OH-terminated amorphous HfO<sub>2</sub> (6.7 OH nm⁻²), reaction C2H5S* + H2O → EtSH + OH* at a full inhibitor layer of ethanethiol (bound by EtSH + OH* → C2H5S* + H2O; 3.3 per nm²), 1.19 nm² surface unit cell / r2SCAN+rVV10 (remark: one patch of a glass that a learned potential made; the reference surface relaxed to a lower form; the saddle may be that of another motion) / d<sub>TS</sub>(H–S) of the bond formed in the reaction: 1.79 Å / d<sub>TS</sub>(O–Hf) of the bond formed in the reaction: 2.24 Å / d<sub>TS</sub>(O–H) of the bond cleaved in the reaction: 1.06 Å / shorter of the two scissile sulfur–hafnium bond distances at the transition state: 2.69 Å / longer of the two scissile S–Hf bond lengths in the TS geometry: 4.57 Å / TS imaginary frequency (lower bound): 81 cm^-1